Computed values

trigonal SnCo₃Fe₂ (space group P3̄m1); mBEEF; density of states within about 0.4 eV of the Fermi level 0.425 states/eV per atom; spin polarisation near the Fermi level -31.88 %; largest spin moment on one atom 3.091 μB
Ni4AgPdSn8 (space group C2/m), -1% biaxial strain in the (001) plane; DFT (PBEsol); density of states within about 0.4 eV of the Fermi level 0.356 states/eV per atom; energy relative to the unstrained cell 2.168 meV/atom; mean in-plane stress, positive in tension -1.780 GPa
tetragonal Ni₃CuBa₂P₈ (space group P4̄m2), uniaxial [110] strain of -3.6%; hybrid DFT (HSE06); density of states within about 0.4 eV of the Fermi level 0.219 states/eV per atom
TaWRh4Ni2 (space group C2); DFT (r2SCAN); density of states within about 0.4 eV of the Fermi level 0.620 states/eV per atom; energy relative to the Amm2 order 1.270 meV/atom
cubic PdAsSe (space group P2₁3); DFT (r2SCAN); density of states within about 0.4 eV of the Fermi level 0.429 states/eV per atom
trigonal Nb₂CN (space group P3̄m1), +1.5% (101̄0) biaxial strain; DFT (LDA); density of states within about 0.4 eV of the Fermi level 0.414 states/eV per atom
orthorhombic Ni₃CoSi₄ (space group Pmc2₁); DFT (PBEsol); density of states within about 0.4 eV of the Fermi level 0.285 states/eV per atom
Ta2Au9Ni (space group P4/mmm); rMGGAC; density of states within about 0.4 eV of the Fermi level 1.087 states/eV per atom